Within PBEsol+D3(BJ), ordered MgSe0.5S0.5 in P-4m2 (under uniaxial strain of -3% in the [100] direction) is found to have a theoretical VBM–CBM gap of 2.67 eV.
Sn2SeO5 in P-421c was studied in MS-B86bl (remark: doubtful), where its reciprocal of the direction-averaged inverse hole effective mass equals 2.333 m0.
Within evGW0@r2SCAN, coesite (SiO2) in C2/c is found to have a lowest photon energy hν with α ≥ 10 μm⁻¹ of 10.85 eV, a reflectance (589 nm) of 4.028 %, a refractive index at 589 nm of 1.502, a 589 nm extinction coefficient of 0.000, a refractive index at 193 nm of 1.570 and a 193 nm extinction coefficient of 0.000. When it is measured, the refractive index is 1.59 (coesite, at 589 nm, single listed index).
Within SCAN, PdBaO3 in P63/mmc (remark: doubtful) is found to have a reciprocal of the direction-averaged inverse hole effective mass of 2.946 m0.